Computed values

formula  space group  system  functional  result
RbAu2In5(1 0 3) slab  Immm, orthorhombic  -  the study of adsorption in BEEF-vdW (on RPBE's structures)  standard deviation of the hydrogen adsorption energy over the BEEF-vdW ensemble 0.10 eV; standard deviation σ_BEEF of the binding energy of adsorbed CO 0.15 eV; BEEF-vdW error estimate for the adsorption energy of H relative to that of CO 0.08 eV
Ni4Ta2O9(1 0 0) slab  Pbcn, orthorhombic  slab: large  the study of adsorption in BEEF-vdW (on RPBE's structures)  standard deviation of the hydrogen adsorption energy over the BEEF-vdW ensemble 0.20 eV; standard deviation of the oxygen adsorption energy over the BEEF-vdW ensemble 0.44 eV; Bayesian error estimate (BEEF-vdW) for the difference in hydrogen and oxygen adsorption energies 0.57 eV
Sc4NiIr2(0001) slab  R-3m, rhombohedral  -  the study of adsorption in BEEF-vdW (on RPBE's structures)  standard deviation of the hydrogen adsorption energy over the BEEF-vdW ensemble 0.10 eV; standard deviation σ_BEEF of the binding energy of adsorbed CH3 0.17 eV; BEEF-vdW error estimate for the adsorption energy of H relative to that of CH3 0.19 eV
Au2HfAl(1 1 0) slab  Fm-3m, cubic  -  the study of adsorption in BEEF-vdW (on RPBE's structures)  standard deviation of the hydrogen adsorption energy over the BEEF-vdW ensemble 0.11 eV; standard deviation σ_BEEF of the binding energy of adsorbed CO 0.29 eV; BEEF-vdW error estimate for the adsorption energy of H relative to that of CO 0.20 eV
VAlB(0 1 0) slab  Cmcm, orthorhombic  -  the study of adsorption in BEEF-vdW (on RPBE's structures)  standard deviation of the hydrogen adsorption energy over the BEEF-vdW ensemble 0.12 eV; standard deviation σ_BEEF of the binding energy of adsorbed OH 0.23 eV; BEEF-vdW error estimate for the adsorption energy of H relative to that of OH 0.13 eV
HfZn4(0 1 1) slab  Imma, orthorhombic  -  the study of adsorption in BEEF-vdW (on RPBE's structures)  standard deviation of the hydrogen adsorption energy over the BEEF-vdW ensemble 0.07 eV; standard deviation of the nitrogen adsorption energy over the BEEF-vdW ensemble 0.34 eV; Bayesian error estimate (BEEF-vdW) for the difference in hydrogen and nitrogen adsorption energies 0.33 eV
Cu8Sn(3 0 1) slab  I4/mmm, tetragonal  slab: large  the study of adsorption in BEEF-vdW (on RPBE's structures)  standard deviation of the hydrogen adsorption energy over the BEEF-vdW ensemble 0.09 eV
BiPtTe(1 0 0) slab  P213, cubic  -  the study of adsorption in BEEF-vdW (on RPBE's structures)  standard deviation of the hydrogen adsorption energy over the BEEF-vdW ensemble 0.08 eV; standard deviation of the sulfur adsorption energy over the BEEF-vdW ensemble 0.11 eV; Bayesian error estimate (BEEF-vdW) for the difference in hydrogen and sulfur adsorption energies 0.12 eV